Computed values

HSE06 predicts that a vacant O site with F introduced at the defect near the boundary between HfO2 and (001)-oriented Si (1.1 Å into the amorphous HfO2 from interface 1, the upper (001) face of Si against HfO2) (remark: one site in one model; not checked against measurements) has a binding energy of F relative to an interstitial F 6.0 Å into the amorphous HfO2, E_F at the valence-band maximum of Si (positive = bound) of 2.55 eV and an E_b (>0 bound) vs. interstitial F at 6.0 Å in a-HfO2, E_F at Si mid-gap of 1.42 eV.